First-principles data

| compound | system | theory | remark | result |
|---|---|---|---|---|
| Br-covered InP(110) at a coverage of 10.9 Br atoms/nm², starting from the clean surface | reaction Br(g) → Br(surface), periodic surface cell, 1.47 nm² in area | RPBE//r2SCAN+rVV10 | r2SCAN+rVV10 missed its lab check on metals; a rebuilt layer, which a real surface needn't reach | mean reaction energy (from zero up to this coverage) -2.11 eV |
| F/AlN(0001) at θ = 0.75 F per surface Al | surface Al atom (bonded to 3 N and F; 1.8 Å below the adsorbate-free surface's top heavy atom) beside intact adsorbed InMe3, coverage 1.00 × 10¹⁴ cm⁻² | r2SCAN ΔSCF on r2SCAN+rVV10 geometries | its lab check passed, but had no case like this; the slab has an unscreened polarization field; partly dissociated, with a bond stretched by over 18%; at best metastable, as a reacted form is lower; a bond of the surface opens | final-state (screening) part of the Al 2p3/2 shift (relative to the substrate's own line) 0.27 eV |
| gas-phase dissociative electron attachment e⁻ + Cu(acac)(py) → Cu(py)⁻ (as loosely held pieces) + acac | acac: acetylacetonato, py: pyridine | r2SCAN-D4//ωB97X-D3(BJ) | not checked against measurements | thermochemical threshold energy at 0 K 3.41 eV |
| seventh transition state in the aqueous oxidation of the Si-Sn bond of SiF3-SnH3 (a cluster model of SiGeSn) by HO2⁻ | 3 further explicit waters, etchant at 1 mol/L, multistep oxidation; at this point: Sn-O forms, Si-Sn breaks, O-O breaks and 3 H transfers | ωB97M-V/SMD//B3LYP-D4 | - | Si-Sn Wiberg bond order (bond to the leaving group) 0.58; intrinsic atomic orbital charge on the central Si 1.74 e; intrinsic atomic orbital charge on the leaving Sn 0.30 e |